First-principles data

K2NiCl4 (I4/mmm), (001) surface, 15.0 Å film by r²SCAN+rVV10 => total magnetic moment per atom 0.29 Bohr magnetons per atom
Ca2ScPd4Ge3 (P-4m2), Sb substituting for Ge (8-fold site), 16.7% Sb by HSE06 hybrid DFT => electronic DOS in a window of about ±0.4 eV centered on the Fermi energy 0.387 states/eV per atom
cubic BAs (F-43m, cubic), Pt at the B position, 1 in every 27 substituted by HSE12s (remark: doubtful) => net spin magnetic moment per cell 0.250 μB, maximum spin magnetic moment on a single atom 0.046 μB
hexagonal BaCuBi (11-20) surface (P-6m2, hexagonal), thickness t = 6.9 Å by HSE06 hybrid DFT => theoretical min. direct gap 0.386 eV
cubic Ca3PBr3 (Pm-3m, cubic) by DFT (PBEsol) => formation energy -1.88 eV/atom
Sr2PdCuAs2 (P-6m2) by r²SCAN+rVV10 => formation energy -1.02 eV/atom
Ba2GaSe (Cmcm), (001) surface, 6.8 Å film by r2SCAN meta-GGA => electronic DOS in a window of about ±0.2 eV centered on the Fermi energy 0.515 states/eV per atom
tetragonal Cs2GeCl4Br2 (I4/mmm, tetragonal) by PET-OMAD-S (machine-learned potential) => K_0 11 GPa